First-principles data

We ran DFT (HSE06) on ZnFe(CO3)2 (space group R-3) (start: HSE06) and found that its HSE06 band gap before the G0W0 quasiparticle correction is 4.00 eV. When CaV3O5 (space group Cmcm) (start: HSE06) is calculated with DFT (HSE06), the HSE06 band gap before the G0W0 quasiparticle correction is 0.78 eV.